DFT results

crystal & space group & case & functional & remark & result & expt. \\
\hline
intermetallic HfNbMnCo(110) & F4̄3m, no. 216 & 6.5 Å film & r²SCAN & - & density of states within about 0.2 eV of the Fermi level 0.839 states/eV per atom; spin polarisation near the Fermi level -22.34 %; largest spin moment on one atom 3.547 μB & - \\
SrAuCuGe2 & I-4m2 & - & LDA & - & density of states within about 0.4 eV of the Fermi level 0.333 states/eV per atom & - \\
In₅Cl₃I₂(010) & C2/m, no. 12 & 4.8 Å film & r²SCAN & - & electron affinity 2.46 eV & - \\
intermetallic In₆Al₇ & R3̄m, no. 166 & - & HSE06 & - & density of states within about 0.4 eV of the Fermi level 0.350 states/eV per atom & - \\
rubidium titanium selenide RbTiSe₂ & - & (001)-oriented film, about 8 Å thick (on the ordered crystal's own axes) & r²SCAN & - & largest spin moment on one atom 0.906 μB & - \\
Pt₂ZrS₂Se₄ & Cm, no. 8 & point defect Sb_S (next to 1 Pt and 2 Zr), 8.33% Sb & r²SCAN0 & doubtful: the k-mesh, or the interpolation on it, may be too coarse & theoretical widest gap near the Fermi level 1.293 eV; theoretical gap between filled and empty levels 1.293 eV & - \\
Ta2NbWS8 & P3m1 & Sb substituting for Ta (site 2 of 2), 1 in 6 & r²SCAN+rVV10 & - & density of states within about 0.4 eV of the Fermi level 0.457 states/eV per atom & - \\
zirconium platinum sulfide Zr₂PtS₆ & P3̄m1, no. 164 & substitutional vanadium on the Pt site, 1 in 4 & rVV10 & - & substitution energy -0.54 eV & - \\
barium nickel silicide BaNi₂Si & - & (100)-oriented film, about 10 Å thick, with La for the outermost Ba & optPBE-vdW & - & work function 3.67 eV & - \\
rutile TiO2 & P42/mnm & - & LDA & - & theoretical band gap 1.78 eV & band gap 3.0 eV (rutile, bulk) \\
intermetallic Pd₃Ni & C2/m, no. 12 & point defect Fe_Ni, 1 in 8 & PBEsol & - & lattice constant a 5.363 Å; lattice constant b 5.362 Å; lattice constant c 8.075 Å; mean distance from the doped site to its 12 nearest neighbours 2.683 Å; change in volume per atom 0.273 % & - \\
PbCdSn2Se4 & P2/m & I substituting for Se (next to 1 Cd, 2 Pb and 3 Sn), 1 in 16 & PBEsol & doubtful & substitution energy 0.50 eV & - \\
Sr3Mn2FeO9 & P3m1 & neutral Mn-on-Sr antisite (site 3 of 3), 45-atom cell & HISS & - & net spin moment of the cell 17 μB; largest spin moment on one atom 4.009 μB & - \\
barium zinc oxide Ba₂ZnO₃ & C2/c, no. 15 & - & rVV10 & doubtful: it includes the strain energy of another functional's geometry & formation energy -2.45 eV/atom & - \\
PdLaGe₂Si(100) & I4mm, no. 107 & 11.1 Å film & rev-vdW-DF2 & - & density of states within about 0.2 eV of the Fermi level 0.433 states/eV per atom & - \\
Y3N2 & R-3m & neutral C interstitial, 35-atom cell & r²SCAN & - & largest shift of a host atom 0.138 Å & - \\
Hg₂K₂AsSb(112̄0) & P3m1, no. 156 & 4.7 Å film & PBEsol & - & ionization energy 3.40 eV & - \\
GaVO₄ (gallium orthovanadate) & Cmcm, no. 63 & point defect Ge_Ga, 1 in 6 & r²SCAN & - & lattice constant a 5.599 Å; lattice constant b 8.154 Å; lattice constant c 6.009 Å; mean distance from the doped site to its 6 nearest neighbours 1.926 Å; change in volume per atom -0.195 % & - \\
SiO2 & P6322 & Na substituting for Si, 1 in 12 & HSEsol & - & net spin moment of the cell 3 μB; largest spin moment on one atom 0.736 μB & - \\
Ti6Al2O & P-3m1 & (0001) surface, 4.6 Å film & PBEsol & - & work function 4.53 eV & - \\
intermetallic YCu₄Ga₆ & P6̄m2, no. 187 & point defect Al_Ga (12-fold site), 1 in 18 & HSE06 & - & density of states within about 0.4 eV of the Fermi level 0.275 states/eV per atom & - \\
intermetallic Ti₅TaRu₆ & Immm, no. 71 & neutral point defect Ru_Ti (site 1 of 3), 24-atom cell & r²SCAN+rVV10 & - & density of states within about 0.4 eV of the Fermi level 0.510 states/eV per atom & - \\
Li4Sr3Si2N6 & C2/m & neutral Sr vacancy (16-fold site), 45-atom cell & r²SCAN+D3(BJ)-ATM & doubtful: the moment doesn't fit the electron count, so bands are partly filled on this k-mesh & net spin moment of the cell 1.728 μB; largest spin moment on one atom 0.172 μB & - \\
Sn₃AuCuAg₂Pd₅ & Cm, no. 8 & - & HSE06 & - & theoretical band gap 0.00 eV & - \\